First-principles data

Task: estimate the one-shot HSE06 on r2SCAN+rVV10 orbitals and geometries result for a free-standing (100) film of 8 cation layers cut from tetragonal (P42/nmc) HfO2 (indexed on a 3.6 × 3.6 × 5.2 Å cell, with 1 × (O replaced by 2 Cl) on each face per 37 Å² cell) (remark: not checked against measurements; it may have no barrier to the lower form; only metastable; the k-mesh can miss a band edge).
Answer: EA (bulk band edge, mean of both faces) 3.54 eV

Task: estimate the r2SCAN+rVV10 result for a polar o-phase (Pca21) ZrO2 (011) film with 12 layers of metal ions and vacuum on both sides (polar direction c, 38 Å² surface cell with 1 H⁺ attached to the negative face and 1 OH⁻ to the positive face) (remark: not checked against measurements; sensitive to the arrangement of H; the k-mesh can miss a band edge).
Answer: electron affinity E_vac − E_C (bulk E_C, surface with positive bound polarization charge) 2.91 eV and electron affinity from the bulk CBM at the negative polar surface 1.66 eV

Task: estimate the one-shot HSE06 on r2SCAN+rVV10 orbitals and geometries result for a free-standing (011) film of 8 cation layers cut from polar orthorhombic (Pca21) Hf0.5Zr0.5O2 (polar axis c, Hf and Zr in alternate planes, with 1 × (O replaced by N on the positive face and O replaced by F on the negative face) per 37 Å² cell) (remark: not checked against measurements; the k-mesh can miss a band edge).
Answer: electron affinity E_vac − E_C (bulk E_C, surface with positive bound polarization charge) 1.34 eV and electron affinity from the bulk CBM at the negative polar surface 1.51 eV